Calculated properties

DD-PBE0 on r²SCAN geometries gives K_i in amorphous InGaZnO$_{4}$ (q = +1, midgap Fermi level, mean over the most stable site in each supercell) (remark: not checked against measurements; a learned potential made the glass) a solution energy (against a free K atom) of -3.46 eV.

DD-PBE0 on r²SCAN geometries gives an interstitial Ga atom in organosilicate glass (SiCOH) with CH3:Si = 1:1 (q = +1, midgap Fermi level, mean over the most stable site in each supercell) (remark: not checked against measurements; the glass is a bond-switching model) a solution energy (against a free Ga atom) of -1.43 eV.

RPBE on rescaled r²SCAN geometries gives sulfur trapped by the aluminum vacancy in Al$_{3}$Sc (scandium trialuminide) [Pm$\bar{3}$m] (S with 8 Al and 4 Sc neighbors, including Al vacancy formation, chemical potentials from gaseous S$_{2}$ for S and the pure element for Al) (remark: not checked against measurements) a solution energy (without zero-point energy) of 0.24 eV and a solution energy (with zero-point energy from r2SCAN) of 0.24 eV.

r2SCAN predicts that an interstitial Y solute atom in organically modified silicate glass (SiCOH) with two methyl groups to every three Si (q = +2, midgap Fermi level, mean over the most stable site in each supercell) (remark: not checked against measurements; the glass is a bond-switching model) has a solution energy (against bulk Y) of 0.87 eV and a solution energy (against a free Y atom) of -3.24 eV.

PBEsol on r²SCAN geometries predicts that an extra Ir atom in hydrogenated amorphous silicon carbonitride (SiCN:H) with 39% H (charge 0, mean over cells' lowest sites) (remark: not checked against measurements; the glass is a bond-switching model) has a solution energy (against bulk Ir) of 1.89 eV and a solution energy (against a free Ir atom) of -6.49 eV.

HSE06 on r²SCAN geometries gives Be_i in amorphous Al$_{2}$O$_{3}$ (charge state q = 0, lowest-energy site per supercell, averaged over supercells) (remark: not checked against measurements; a learned potential made the glass) a solution energy (against a free Be atom) of -2.95 eV.

DD-PBE0 on r²SCAN geometries gives an interstitial metal atom, Mo, in a-SiN:H with hydrogen concentration of 20 at.% (q = +1, midgap Fermi level, mean over the most stable site in each supercell) (remark: not checked against measurements; the glass is a bond-switching model) a solution energy (against a free Mo atom) of -2.61 eV.

RPBE on rescaled r²SCAN geometries gives I$_{i}$ in Ir (iridium) [Fm$\bar{3}$m] (minimum-energy position, CN = 6 (I–Ir), via dissociation of HI into dissolved I and free H$_{2}$) (remark: not checked against measurements; the small cell strains the interstitial, raising its energy) a solution energy (without zero-point energy) of 12.24 eV and a solution energy (with zero-point energy from r2SCAN) of 12.28 eV.

r²SCAN+rVV10 on rescaled r²SCAN geometries predicts that S$_{i}$ in W (tungsten) [Im$\bar{3}$m] (minimum-energy position, CN = 6 (S–W), via dissociation of H$_{2}$S into dissolved S and free H$_{2}$) (remark: not checked against measurements) has a solution energy (without zero-point energy) of 6.21 eV and a solution energy (with zero-point energy from r2SCAN) of 6.16 eV.

r²SCAN+rVV10 on rescaled r²SCAN geometries gives Cl$_{i}$ in RuAl (ruthenium aluminide) [Pm$\bar{3}$m] (energetically preferred site, Cl with 2 Al and 4 Ru neighbors, HCl as the Cl source, H$_{2}$ released) (remark: not checked against measurements) a solution energy (without zero-point energy) of 5.47 eV and a solution energy (with zero-point energy from r2SCAN) of 5.49 eV.

r²SCAN+rVV10 on r²SCAN geometries predicts that Mg_i in amorphous AlN (charge state q = 0, lowest-energy site per supercell, averaged over supercells) (remark: not checked against measurements; a learned potential made the glass) has a solution energy (against bulk Mg) of 0.71 eV and a solution energy (against a free Mg atom) of -1.10 eV.

PBE0-D3(BJ) on r²SCAN+rVV10 geometries gives one H2O molecule in non-crystalline Si$_{2}$N$_{2}$O (lowest-energy site in one cell, centered 2.37 Å from the nearest atom of the pristine glass, shortest contact H–O 1.72 Å) (remark: not checked against measurements; a learned potential made the glass; for the intact gas, which may also react with the glass) a solution energy (from the free gas, negative if bound) of -0.68 eV.

r²SCAN+rVV10 on rescaled r²SCAN geometries predicts that N$_{i}$ in Ru$_{2}$Al$_{3}$ [I4/mmm] (N absorbed from N$_{2}$ gas into its preferred site, coordinated to 2 Al and 4 Ru) (remark: not checked against measurements) has a solution energy (without zero-point energy) of 0.25 eV and a solution energy (with zero-point energy from r2SCAN) of 0.28 eV.

r²SCAN+rVV10 on rescaled r²SCAN geometries gives sulfur trapped by the titanium vacancy in TiSi$_{2}$ (titanium disilicide) [Fddd] (S coordination: 4 Ti + 6 Si, one Si shifted from Si site to Ti site, includes vacancy creation, S source: H$_{2}$S (H$_{2}$ evolved), reference for removed Ti: pure element) (remark: not checked against measurements) a solution energy (without zero-point energy) of 4.25 eV and a solution energy (with zero-point energy from r2SCAN) of 4.16 eV.

DD-PBE0 on r²SCAN geometries gives Co_i in amorphous GeSe$_{2}$ (q = +2, midgap Fermi level, mean over the most stable site in each supercell) (remark: not checked against measurements; a learned potential made the glass; the guest binds to a flaw of the glass in some cells) a solution energy (against a free Co atom) of -3.32 eV.

PBE0-D3(BJ) on r²SCAN+rVV10 geometries gives one Ne atom in non-crystalline Al$_{2}$O$_{3}$ (lowest-energy site in one cell, centered 2.58 Å from the nearest atom of the pristine glass, shortest contact Ne–O 2.65 Å) (remark: not checked against measurements; a learned potential made the glass) a solution energy (from the free gas, negative if bound) of 0.15 eV.

r²SCAN+rVV10 on r²SCAN geometries gives an extra In atom in amorphous SiO2 (charge +2, Fermi level at mid-gap, mean over cells' lowest sites) (remark: not checked against measurements; a learned potential made the glass) a solution energy (against bulk In) of 3.39 eV and a solution energy (against a free In atom) of 0.74 eV.

PBEsol on r²SCAN geometries gives Sc_i in amorphous SiO$_{2}$ (q = +1, midgap Fermi level, mean over the most stable site in each supercell) (remark: not checked against measurements; a learned potential made the glass) a solution energy (against bulk Sc) of -0.83 eV and a solution energy (against a free Sc atom) of -5.36 eV.

RPBE on r²SCAN geometries predicts that Fe$_{Ti}$ in TiAl$_{3}$ (titanium trialuminide) [I4/mmm] (rich limits from the elemental reference phases or the onset of spontaneous vacancy formation, neglecting secondary compound phases) (remark: not checked against measurements) has a solution energy (Ti-rich, Fe from bulk Fe) of 1.18 eV and a solution energy (Al-rich, Fe from bulk Fe) of -0.37 eV.

optB86b-vdW on r²SCAN geometries gives Ta$_{Ti}$ in Ti$_{5}$Si$_{3}$ (pentatitanium trisilicide) [P6$_{3}$/mcm] (most favorable crystallographically distinct site) (remark: not checked against measurements) a solution energy (against bulk Ta and bulk Ti) of 0.33 eV.

PBEsol on r²SCAN geometries gives W$_{Si}$ in Ti$_{3}$SiC$_{2}$ (titanium silicon carbide) [P6$_{3}$/mmc] (remark: not checked against measurements) a solution energy (against bulk W and bulk Si) of 2.49 eV.

r2SCAN gives Ru_i in amorphous Ta$_{2}$N (largest interstitial voids as initial sites, relaxed, arithmetic mean over sites) (remark: not checked against measurements; a learned potential made the glass; the glass settled further at some sites) a solution energy (against bulk Ru) of 0.15 eV.

RPBE on r²SCAN geometries gives Si_i in amorphous W$_{4}$N (largest interstitial voids as initial sites, relaxed, arithmetic mean over sites) (remark: not checked against measurements; a learned potential made the glass) a solution energy (against bulk Si) of 0.42 eV.

PBEsol on rescaled r²SCAN geometries gives H$_{i}$ in NbN (niobium nitride) [P$\bar{6}$m2] (H absorbed from H$_{2}$ gas into its preferred site, coordinated to 3 Nb and 6 N) (remark: not checked against measurements) a solution energy (without zero-point energy) of 0.65 eV and a solution energy (with zero-point energy from r2SCAN) of 0.81 eV.

PBEsol on rescaled RPBE geometries predicts that interstitial Cl in Ni [Fm-3m] (ferromagnetic, most stable site, Cl next to 6 Ni, Cl taken from Cl2 gas) (remark: not checked against measurements) has a solution energy (without zero-point energy) of 4.34 eV and a solution energy (with zero-point energy from RPBE) of 4.38 eV.

r²SCAN+rVV10 on rescaled r²SCAN geometries gives interstitial P in Cu [Fm-3m] (most stable site, P taken from PH3 with release of H2) (remark: not checked against measurements) a solution energy (without zero-point energy) of 2.39 eV and a solution energy (with zero-point energy from r2SCAN) of 2.21 eV.

PBEsol on rescaled r²SCAN geometries gives N$_{i}$ in RhAl (rhodium aluminide) [Pm$\bar{3}$m] (N at its most stable position, relative to N$_{2}$ gas) (remark: not checked against measurements) a solution energy (without zero-point energy) of 2.65 eV and a solution energy (with zero-point energy from r2SCAN) of 2.67 eV.

rev-vdW-DF2 on r²SCAN+rVV10 geometries gives one HCl molecule in densified SiO$_{2}$ glass (lowest-energy site in one cell, centered 2.9 Å from the nearest atom of the pristine glass, shortest contact H–O 2.03 Å) (remark: not checked against measurements; the glass is a bond-switching model; for the intact gas, which may also react with the glass) a solution energy (from the free gas, negative if bound) of -0.34 eV.

r2SCAN gives Ru_i in amorphous La$_{2}$O$_{3}$ (q = -1, midgap Fermi level, mean over the most stable site in each supercell) (remark: not checked against measurements; a learned potential made the glass; charge or spin leaves the guest in some cells; the glass settled further in some cells) a solution energy (against bulk Ru) of 3.40 eV and a solution energy (against a free Ru atom) of -2.87 eV.

HSE06 on r²SCAN geometries predicts that a single Zn interstitial in a-C:H with 36% H content (charge state q = 0, lowest-energy site per supercell, averaged over supercells) (remark: not checked against measurements; the glass is a bond-switching model; the glass settled further in some cells) has a solution energy (against a free Zn atom) of 0.76 eV.

HSE06 on r²SCAN geometries predicts that In_i in amorphous Al$_{2}$O$_{3}$ (charge state q = 0, lowest-energy site per supercell, averaged over supercells) (remark: not checked against measurements; a learned potential made the glass) has a solution energy (against a free In atom) of 0.79 eV.

PBEsol on rescaled r²SCAN geometries predicts that interstitial F in AuAl2 [Fm-3m] (most stable site, F taken from HF with release of H2) (remark: not checked against measurements) has a solution energy (without zero-point energy) of 1.14 eV and a solution energy (with zero-point energy from r2SCAN) of 1.09 eV.